DFT results

monoclinic Mg2GeSiN4 in P21
functional: r2SCAN+D3(BJ)-ATM
hole conductivity effective mass (directional harmonic mean): 1.614 m0

rhombohedral Al2O3 (11-20) in R3m, d_slab = 4.5 Å
functional: PET-MAD-S 1.6 (machine-learned potential)
surface energy γ: 1.7 J/m²
experiment: Al2O3 (phase not stated): mean surface energy 0.905 J/m² (polycrystal)